crystal	system	method	remark	result
bare Si(111), with adatoms and rest atoms (2×2)	Si atom (in Cl3Si; bonded to 3 Cl, and to Si of the surface) of reacted SiCl4 (split into Cl3Si (on Si) and Cl (on Si)), coverage 0.65 per nm²	PBEsol ΔSCF on r2SCAN+rVV10 geometries	not checked against measurements; the real surface's full reconstruction is left out; other products may be lower	Si 2p3/2 core-level shift with respect to Si bound to 4 Cl atoms in gaseous SiCl4 -2.87 eV
hydroxylated (-111) surface of monoclinic HfO2 with 2.3 terminal and 2.3 bridging OH groups per nm²	Si atom (bonded to 2 H and 2 N, and to O of the surface) of intact adsorbed SiH2(NMe2)2, at a coverage of 0.76/nm²	PBEsol ΔSCF on r2SCAN+rVV10 geometries	not checked against measurements; a bond of the surface opens	core-level Si 2p3/2 binding-energy shift (relative to Si bonded to 2 H and 2 N in gaseous SiH2(NMe2)2) -0.27 eV
clean Rh(111)	Si atom (bonded to 4 Br) of intact adsorbed SiBr4, at a coverage of 1.01/nm²	r2SCAN ΔSCF on r2SCAN+rVV10 geometries	not checked against measurements; at best metastable, as a reacted form is lower	Si 2p3/2 BE shift from Si with 4 bonded Br neighbors in SiBr4 vapor (WF of the adsorbate-free surface added) -2.34 eV; initial-state Si 2p3/2 binding energy shift (vs. Si bound to 4 Br in gaseous SiBr4, work function of the adsorbate-free surface added) 0.99 eV; final-state (FS) term of the Si 2p3/2 CLS (ref. Si bound to 4 Br in SiBr4 gas, adsorbate-free surface WF added) -3.33 eV
bare β-Si3N4(10-10)	Si atom (bonded to 3 C and N) of intact adsorbed SiMe3(NMe2), coverage 0.76 per nm²	HSE06 ΔSCF on r2SCAN+rVV10 geometries	not checked against measurements; a bond of the surface opens	Si 2p3/2 core-level shift relative to Si bonded to N and 3 C in gas-phase SiMe3(NMe2) 1.37 eV
clean Cu(100)	Si atom (bonded to 3 C and Cl) of intact adsorbed SiMe3Cl, at a coverage of 0.99/nm²	PBEsol ΔSCF on r2SCAN+rVV10 geometries	not checked against measurements; the hole is probably overscreened in this small cell	Si 2p3/2 core-level shift relative to Si bonded to 3 C and Cl in gas-phase SiMe3Cl (adsorbate-free surface's work function added) -0.77 eV
bare Si0.5Ge0.5(100), with buckled dimers (p(2×2))	Si atom (bonded to H and 3 C) of intact adsorbed SiHMe3, coverage 0.82 per nm²	r2SCAN ΔSCF on r2SCAN+rVV10 geometries	not checked against measurements; one random arrangement of the alloy; less sure, as electrons probably drifted into a level that the hole pulls down	core-level Si 2p3/2 binding-energy shift (relative to Si bonded to H and 3 C in gaseous SiHMe3) -0.14 eV; final-state (screening) part of the Si 2p3/2 shift (relative to Si bonded to H and 3 C in gaseous SiHMe3) -2.18 eV
dried amorphous SiO2, with strained, exposed Si and 1.4 free OH per nm²	Si atom (bonded to H and 3 N) of intact adsorbed SiH(NMe2)3, coverage 0.69 per nm²	r2SCAN ΔSCF on r2SCAN+rVV10 geometries	not checked against measurements; one small patch, and a learned potential made the glass; the surface is metastable, as it has a lower form; at best metastable, as a reacted form is lower	Si 2p3/2 core-level shift relative to Si bonded to H and 3 N in gas-phase SiH(NMe2)3 1.36 eV; initial-state part of the Si 2p3/2 shift (relative to Si bonded to H and 3 N in gaseous SiH(NMe2)3) 2.11 eV; final-state (screening) part of the Si 2p3/2 shift (relative to Si bonded to H and 3 N in gaseous SiH(NMe2)3) -0.75 eV
bare In0.5Ga0.5As(110)	Si atom (in Cl5Si2; bonded to 3 Cl and Si) of reacted Si2Cl6 (split into Cl5Si2 (on As) and Cl (on Ga)), coverage 0.69 per nm²	r2SCAN ΔSCF on r2SCAN+rVV10 geometries	not checked against measurements; the alloy is an ordered stand-in; other products may be lower	Si 2p3/2 XPS chemical shift referenced to the Si atom bonded to Si and 3 Cl in the free Si2Cl6 molecule -1.35 eV; initial-state Si 2p3/2 binding energy shift with respect to Si bound to 3 Cl and another Si in gaseous Si2Cl6 0.13 eV; core-hole screening contribution to the Si 2p3/2 binding energy shift with respect to Si bound to 3 Cl and another Si in gaseous Si2Cl6 -1.48 eV
bare monoclinic ZrO2(-111)	Si atom (bonded to 3 H and Si) of intact adsorbed Si2H6, coverage 0.75 per nm²	PBEsol ΔSCF on r2SCAN+rVV10 geometries	not checked against measurements; at best metastable, as a reacted form is lower	Si 2p3/2 XPS chemical shift referenced to the Si atom bonded to Si and 3 H in the free Si2H6 molecule -1.90 eV
bare GaAs(110)	Si atom (in Cl2HSi; bonded to H and 2 Cl, and to As of the surface) of reacted SiHCl3 (split into Cl2HSi (on As) and Cl (on Ga)), coverage 0.74 per nm²	r2SCAN ΔSCF on r2SCAN+rVV10 geometries	not checked against measurements; other products may be lower	ΔE_b(Si 2p3/2) relative to the Si site with bonds to H and 3 Cl in an isolated SiHCl3 molecule -2.50 eV; initial-state contribution to the Si 2p3/2 core-level shift relative to Si bonded to H and 3 Cl in gaseous SiHCl3 -0.21 eV; screening contribution to the Si 2p3/2 CLS with respect to Si bonded to H and 3 Cl in SiHCl3(g) -2.29 eV
clean GaN(10-10)	Si atom (bonded to N and 3 C) of intact adsorbed SiMe3(NMe2), at a coverage of 1.01/nm²	HSE06 ΔSCF on r2SCAN+rVV10 geometries	not checked against measurements; at best metastable, as a reacted form is lower	Si 2p3/2 core-level shift relative to Si bonded to N and 3 C in gas-phase SiMe3(NMe2) 0.32 eV
clean Ir(111)	Si atom (in a molecule with no bond to the surface; bonded to N and 3 C; one of 2 alike) of intact adsorbed SiMe3(NHSiMe3), at a coverage of 0.98/nm²	r2SCAN ΔSCF on r2SCAN+rVV10 geometries	not checked against measurements; at best metastable, as a reacted form is lower	core-level Si 2p3/2 binding-energy shift (relative to Si bonded to N and 3 C in gaseous SiMe3(NHSiMe3), after adding the adsorbate-free surface's work function) -0.61 eV; initial-state part of the Si 2p3/2 shift (relative to Si bonded to N and 3 C in gaseous SiMe3(NHSiMe3), after adding the adsorbate-free surface's work function) 0.83 eV; final-state (screening) part of the Si 2p3/2 shift (relative to Si bonded to N and 3 C in gaseous SiMe3(NHSiMe3), after adding the adsorbate-free surface's work function) -1.44 eV
bare, unpassivated (001) surface of the C54 polymorph of TiSi2	Si atom (bonded to H, and to 2 Si and 2 Ti of the surface) of intact adsorbed SiH3, at a coverage of 0.64/nm²	r2SCAN ΔSCF on r2SCAN+rVV10 geometries	not checked against measurements; the thin slab distorts; the surface is metastable, as it has a lower form	Si 2p3/2 BE shift from Si with 4 bonded H neighbors in SiH4 vapor (WF of the adsorbate-free surface added) -3.32 eV; initial-state Si 2p3/2 binding energy shift (vs. Si bound to 4 H in gaseous SiH4, work function of the adsorbate-free surface added) 0.37 eV; final-state (FS) term of the Si 2p3/2 CLS (ref. Si bound to 4 H in SiH4 gas, adsorbate-free surface WF added) -3.69 eV
OH-terminated amorphous Ta2O5 (4.7 OH nm⁻²)	Si atom (bonded to N and 3 C) of intact adsorbed SiMe3(NMe2), at a coverage of 0.79/nm²	r2SCAN ΔSCF on r2SCAN+rVV10 geometries	not checked against measurements; one small patch, and a learned potential made the glass; the surface is metastable, as it has a lower form; at best metastable, as a reacted form is lower	Si 2p3/2 core-level shift relative to Si bonded to N and 3 C in gas-phase SiMe3(NMe2) -0.61 eV; initial-state contribution to the Si 2p3/2 core-level shift relative to Si bonded to N and 3 C in gaseous SiMe3(NMe2) 0.50 eV; final-state relaxation contribution to the Si 2p3/2 core-level binding-energy shift vs. gaseous SiMe3(NMe2) (Si bonded to N and 3 C) -1.11 eV